HSE06 hybrid DFT gives Ag on Al's site in wurtzite AlN (P63mc) (charge 0, spin 1, about C1 symmetry, nucleus: N with 3 Al at 1.87 to 1.89 Å and 1 Ag at 2.17 Å, with the most spin) a principal component of A(¹⁴N) with the smallest absolute value of -0.71 MHz, a ¹⁴N principal hyperfine coupling constant (middle by magnitude) of -1.75 MHz, a ¹⁴N HFC tensor principal value of greatest magnitude of 32.8 MHz and a core-polarization contribution to the ¹⁴N isotropic hyperfine coupling constant of -11.7 MHz.
HSE06 hybrid DFT gives the (Ca_Ga–H_i) defect complex in gallium(III) nitride (charge +1, spin 1/2, about C1 symmetry, nucleus: N with 4 Ga at 1.92 to 1.96 Å, 2.92 Å from the atom with the most spin) a principal component of A(¹⁴N) with the smallest absolute value of -0.21 MHz, a ¹⁴N principal hyperfine coupling constant (middle by magnitude) of -0.23 MHz, a ¹⁴N HFC tensor principal value of greatest magnitude of 11.0 MHz and a core-polarization contribution to the ¹⁴N isotropic hyperfine coupling constant of -3.71 MHz.